Calculations on the amorphous oxide of Ga and Zn in the atomic ratio 5:1 (defect-free, melt-quenched sample 5) with HSE06 ΔSCF on r2SCAN geometries (remark: such values missed their lab check; a learned potential made the glass) yield a shift of the average ΔBE (O 1s − Ga 2p) from its value in crystalline β-Ga<sub>2</sub>O<sub>3</sub> of -0.09 eV and a mean O 1s − Zn 2p core-level binding energy difference minus that of crystalline ZnO of 0.06 eV.